Crystal, Symmetry, System, Theory, Remark, Result, expt.
BaSrAu4O4, I-4m2, -, DFT-LDA, -, formation energy -1.23 eV/atom, -
Cs2AlBr5, P4/mmm, -, HSE06+BSE, -, binding energy of the lowest direct exciton 1.115 eV; refractive index at 589 nm with excitons 1.848, -
RbSnInBr6, P312, -, r²SCAN, -, shear modulus (Hill average) 3.28 GPa; Young's modulus (Hill average) 9.01 GPa; elastic constant C11 22.50 GPa; elastic constant C12 17.29 GPa; elastic constant C13 8.99 GPa; elastic constant C33 9.71 GPa, -
monoclinic HfZrGe₂O₈, Cm, -, HSE03, -, bulk modulus 196 GPa, -
tetragonal Mg₃BN₃ (magnesium boronitride), P4/mmm, +1% uniaxial strain along [001], HSE, -, calculated smallest direct gap 1.614 eV, -
half-Heusler VCoSb, -, at 2.5 GPa, r²SCAN, doubtful, volume 16.1 Å³/atom, -
orthorhombic Mg-Hf-Cu-Zn compound MgHfCuZn, Imm2, -, GGA-PBEsol, -, lattice constant a 4.486 Å; lattice constant b 4.490 Å; lattice constant c 6.378 Å; density 8.575 g/cm³; mean distance to the nearest neighbour 2.752 Å; mean distance from Zn to its 8 nearest neighbours 2.753 Å, -
HfTa2V3N6, P-6m2, -, HSE, -, density of states within about 0.4 eV of the Fermi level 0.194 states/eV per atom, -
cubic strontium hafnium oxide, Pm3̄m, at 10 GPa, r²SCAN, -, lattice constant a 4.048 Å; density 7.862 g/cm³; mean distance to the nearest neighbour 2.192 Å; mean distance from the Hf site to its 6 nearest neighbours 2.024 Å, "SrHfO3 (E2_1 (perovskite type), Pm-3m) at ambient pressure: a = 4.08 Å; SrHfO3 (orthorhombic perovskite, Pnma) at ambient pressure: density 7.6 g/cm³"
LaScIn2O6, R-3, on the lattice of LaAlIn2O6, r²SCAN, -, static dielectric constant 13.2, -
monoclinic Al₃Ga₅P₃As₄Sb, Pm, -, PBEsol+D3, doubtful: it includes the strain energy of another functional's geometry, energy of mixing from Ga8P3As4Sb and Al8P3As4Sb in the Pm structure 8.366 meV/atom, -
L12 NbZn₃, Pm3̄m, -, r²SCAN, -, "density of states within about 0.2 eV of the Fermi level 0.330 states/eV per atom; mean Fermi velocity 5.724 10⁵ m/s; Drude plasma energy (mean over directions) 4.617 eV; resistivity times mean free path, ρλ (mean over directions) 14.91 10⁻¹⁶ Ω m²", -
trigonal ordered In₀.₅Ga₀.₅Se, P3m1, at 2 GPa, PET-MAD-S 1.6+D3(BJ) (machine-learned potential), -, volume 25.3 Å³/atom, -
tetragonal B₄CO₄, I4̄, at 2.5 GPa, PET-OMAD-S (machine-learned potential), -, mean lattice thermal conductivity at 300 K 143.6 W/(m K); lattice thermal conductivity across the c axis at 300 K 149.6 W/(m K); lattice thermal conductivity along the c axis at 300 K 131.7 W/(m K); mean lattice thermal conductivity at 300 K with a single isotope of each element 153.0 W/(m K), -
monoclinic Cd₂SnSe₃S, Cm, -, TASK, -, hole mass (harmonic mean over directions) 0.606 m_e, -
tetragonal La-In-Sn compound La₂InSn, P4/mmm, -, r²SCAN, without LO-TO splitting, highest zone-center phonon frequency 127 cm-1, -